Computed values

formula  space group  method  result
rhombohedral In1 S1 Y2  R-3m, no. 166  r²SCAN+rVV10  imaginary part of the interband dielectric function at 0.5 eV 20; imaginary part of the interband dielectric function at 0.75 eV 19; imaginary part of the interband dielectric function at 1 eV 25; imaginary part of the interband dielectric function at 1.25 eV 22; imaginary part of the interband dielectric function at 1.5 eV 22; imaginary part of the interband dielectric function at 2 eV 19
monoclinic Ac2 Cs3 Pm1 Te6  C2/m, no. 12  r²SCAN+rVV10  atomic volume 43.9 Å³/atom
monoclinic Fe1 Ni1 S4  P2<sub>1</sub>/c, no. 14  r²SCAN shifted to the HSE06 gap  real part of the refractive index at 589 nm with the electric field 26° off the a axis 3.80; refractive index for 589 nm light polarised parallel to the b-axis 3.91; n(589 nm) at 26° from c 3.93
tetragonal In1 Mg2 Ni1  P4/mmm, no. 123  DFT (r2SCAN)  unscreened free-carrier plasma energy ħω_p 6.70 eV; minimum Drude plasma frequency over polarization directions 6.57 eV; lowest bulk plasmon energy 12.19 eV; quasi-static Q<sub>LSPR</sub> (−ε<sub>1</sub>/ε<sub>2</sub>) at 633 nm 0.76; α<sub>s</sub> (opaque sample) 25 %; luminous transmittance of a 10 nm thick film 21 %
tetragonal Al2 Au1 Pt2  P4/mbm, no. 127  DFT (r2SCAN)  density of states at the Fermi level 0.19 per eV per atom
trigonal Cd1 Cl6 K1 Pa1  P-31c, no. 163  r²SCAN+rVV10  occupied Pa 5f band center relative to the valence band maximum -1.77 eV; Cl 3p orbital occupancy per atom 5.4; occupied Cl 3p band center relative to the valence band maximum -4.64 eV
orthorhombic Al1 Au3 Ba2  Pmm2, no. 25  DFT (r2SCAN)  principal component of the electric field gradient at the aluminum site 3.64 ×10²¹ V/m²; asymmetry parameter of the electric field gradient at Al 0.10; Al quadrupolar coupling constant C<sub>Q</sub> (absolute value) 12.9 MHz; highest pure quadrupole resonance frequency of aluminum 3.86 MHz
trigonal Cs2 I3 K1  P-3m1, no. 164  r²SCAN+rVV10  hydrostatic pressure coefficient of the energy gap 190 meV/GPa; theoretical derivative of the band gap with respect to ln V -2.26 eV; theoretical dE_g^dir/d ln V -2.26 eV; bulk modulus (K) 11.9 GPa